Calculated properties

GaAs with 20% GaP, doped with 10^17.23 cm⁻³ Be, grown at 900 °C with anion share 0.57 and 10^−1 bar of hydrogen, annealed at 550 °C was studied in VASP (PBEsol with hybrid band edges), where its log₁₀ of the free-hole density n_h in cm⁻³ equals 17.20.